formula & space group & method & remark & mixing enthalpy with respect to Cmmm NbPtPd$_{4}$ and Cmmm NbPtAg$_{4}$ [meV atom⁻¹] \\
\hline
intermetallic Nb$_{2}$Pt$_{2}$Ag$_{5}$Pd$_{3}$ & Cm, monoclinic & SCAN+rVV10 & doubtful: it includes the strain energy of another functional's geometry & -28.95 \\